crystal  symmetry  case  functional  result  lab value
RbLiZnS2  C2/c, #15  (100) plane strained biaxially by +1.5%  r2SCAN+D4  mean electronic dielectric constant ε_∞ 4.001; direction-averaged n(0) 2.000  -
Sc2GeSb2Te7  P-3m1, #164  -  HSE06  computed lowest direct band-gap energy E_dir 0.852 eV  -
Sr2Mg3O5  Immm, #71  -  rVV10  computed lowest direct band-gap energy E_dir 1.771 eV  -
Sn2GeC5  P3m1, #156  -  PET-OMat-S (machine-learned potential)  ΔH_f 1.14 eV/atom  -
NbNi  Cmcm, #63  -  PBEsol  electronic density of states near the Fermi level (within about 0.2 eV) 1.093 states/eV per atom; average v_F 2.739 10⁵ m/s; shear modulus (VRH average) 36.31 GPa; E_Hill 102.9 GPa; Drude ħω_p (rms average over x, y and z) 4.502 eV; (ρλ)_avg over directions 7.764 10⁻¹⁶ Ω m²  NbNi (amorphous): Young's modulus = 130 GPa
Ta3V2  Fmmm, #69  -  HSE12  average volume per atom 16.2 A^3/atom  -
rock-salt HfN  -  [001], [110] shear strain component = +1.8%  MS2  electronic density of states near the Fermi level (within about 0.2 eV) 0.293 states/eV per atom; average v_F 11.14 10⁵ m/s; ΔE vs. the undeformed cell 1.495 meV/atom; σ_shear 2.264 GPa  -
NaCaCdInBr6  R3  -  LDA  computed VBM–CBM gap 2.12 eV  -
Cd2Mg2STe2Se  Amm2, #38  -  PBEsol  hole conductivity effective mass (directional harmonic mean) 0.303 m₀; shear modulus (VRH average) 14.08 GPa; E_Hill 38.24 GPa; highest Gamma-point phonon wavenumber of the calculated cell 302.0 1/cm; mixing energy relative to Cd2Mg2SSe3 and Cd2Mg2STe3 in the Amm2 structure 3.651 meV/atom; Poisson's ratio (Voigt–Reuss–Hill average) 0.358  -
W4Si3Ge5  Imm2, #44  -  PET-OMAD-S (machine-learned potential)  average volume per atom 14.3 A^3/atom  -
Mg2NiIr  Fm-3m, #225  -  HSE06  computed VBM–CBM gap 0.00 eV  -
TiCrIr6  P4/mmm  -  PBEsol  incompressibility 339 GPa  -